DFT results

1. Ru(0001) with 1 ML of H in fcc sites, surface Ru atom (bonded to 2 H and 9 Ru, and to S of the adsorbate; 0.1 Å above the adsorbate-free surface's top heavy atom; one of 3 alike) beside reacted COS (turned into CHOS (with H from the slab, on Ru)), coverage 0.99 per nm²: RPBE ΔSCF on r²SCAN+rVV10 geometries (remark: its lab check passed, but had no case like this; other products may be lower) Ru 3d5/2 XPS peak position on a Fermi-referenced binding-energy scale calibrated with one measured line 279.93 eV, Ru 3d5/2 binding energy shift relative to the substrate peak -0.06 eV
2. pristine RuAl(110), surface Ru atom (bonded to 6 Al and 4 Ru, and to Br of the adsorbate; 0.1 Å above the adsorbate-free surface's top heavy atom; one of 2 alike) beside reacted HBr (split into Br (on Al and Ru) and H (on Ru)), coverage 1.00 per nm²: PBEsol ΔSCF on r²SCAN+rVV10 geometries (remark: its lab check passed, but had no case like this; its calibration, in a metal, may not carry over; other products may be lower) Ru 3d5/2 XPS peak position on a Fermi-referenced binding-energy scale calibrated with one measured line 278.71 eV